Calculated properties

## Nb2O5 in C2
GW (G₀W₀@r2SCAN) results
theoretical band-gap energy: 3.18 eV
observed: Nb2O5 (U3O8 type): band gap = 3.3 eV

## Sn3P4O14 in P-1
HSE06 results
theoretical band-gap energy: 4.56 eV

## Fe5Te6O18Cl2 in P1
r2SCAN+U+rVV10 results
theoretical band-gap energy: 0.79 eV

## Mg2EuSb2 in P-3m1
HSE06 results
theoretical band-gap energy: 1.04 eV

## RhAg4F7 in F-43m
r²SCAN results
theoretical band-gap energy: 0.70 eV

## NpInI6 in C2
HSE06 results
theoretical band-gap energy: 1.99 eV

## Y8La in Fmm2
r²SCAN results
theoretical band-gap energy: 0.00 eV

## C4H10CuN12 in P21/c
HSE06 results
theoretical band-gap energy: 3.50 eV

## LiCr2N3 in Cmcm
HSE06 results
theoretical band-gap energy: 0.00 eV

## C14H24LiP in P-1
HSE06 results
theoretical band-gap energy: 5.32 eV

## C10H12CdCl2CuN4O7 in P-1
HSE06 results
theoretical band-gap energy: 3.57 eV

## MnCO3 in Pnma
HSE06 results
theoretical band-gap energy: 5.41 eV

## PuSe2I2 in P-1
HSE06 results
theoretical band-gap energy: 0.84 eV

## Co3Rh in P63/mmc
HSE06 results
theoretical band-gap energy: 0.00 eV

## CrCeSrBaO6 in P1
HSE06 results
theoretical band-gap energy: 2.37 eV

## C3H3N3O2 in P21/c
HSE06 results
theoretical band-gap energy: 3.38 eV